{"compound": "NiPdGe2", "space_group": "Pmn2_1, No. 31", "method": "PBE", "DOS within ~0.2 eV of E_F [states/eV per atom]": 0.281}
{"compound": "Si2CGe", "space_group": "P3m1, No. 156", "method": "rev-vdW-DF2", "DOS within ~0.2 eV of E_F [states/eV per atom]": 0.151, "mean Fermi velocity ⟨v_F⟩ [10⁵ m/s]": 4.545}
{"compound": "CsCl-type HfOs", "system": "(110) facet, 9.1 Å slab", "method": "PW91", "DOS within ~0.2 eV of E_F [states/eV per atom]": 0.627}
{"compound": "Ni3Al4", "space_group": "C2/m, No. 12", "system": "(001) facet, 13.6 Å slab", "method": "PBE", "DOS within ~0.2 eV of E_F [states/eV per atom]": 0.534}
{"compound": "CoPdSi2", "space_group": "P2_1, No. 4", "system": "(100) facet, 4.6 Å slab", "method": "r2SCAN", "DOS within ~0.2 eV of E_F [states/eV per atom]": 0.490}
{"compound": "NaCl-type CdSe", "system": "(001) facet, 14.2 Å slab", "method": "PBEsol", "remark": "doubtful", "DOS within ~0.2 eV of E_F [states/eV per atom]": 0.165}
{"compound": "CoAl", "system": "thin film exposing the (110) face, ~10 Å thick, outermost Al replaced by Ga", "method": "PBE", "DOS within ~0.2 eV of E_F [states/eV per atom]": 0.595, "spin polarization near the Fermi level [%]": -3.92, "highest spin moment of any atom [Bohr magnetons]": 0.139}
{"compound": "TiMo5", "space_group": "P2/m, No. 10", "system": "(100) facet, 10.9 Å slab", "method": "PBE", "DOS within ~0.2 eV of E_F [states/eV per atom]": 0.885}
{"compound": "NbSe2", "space_group": "R-3m, No. 166", "system": "two-dimensional crystal, 4L", "method": "optB88-vdW", "DOS within ~0.2 eV of E_F [states/eV per atom]": 0.678}
{"compound": "Pt3Te2", "space_group": "I4/mmm, No. 139", "method": "PBE", "DOS within ~0.2 eV of E_F [states/eV per atom]": 0.406}
{"compound": "CaPd2Si2", "space_group": "I4/mmm, No. 139", "method": "PBEsol", "DOS within ~0.2 eV of E_F [states/eV per atom]": 0.513}
{"compound": "WGeSi", "system": "thin film exposing the (010) face, approximately 8 Å in thickness, {001}-oriented with respect to the parent tetragonal axes", "method": "LDA (VWN)", "DOS within ~0.2 eV of E_F [states/eV per atom]": 0.596}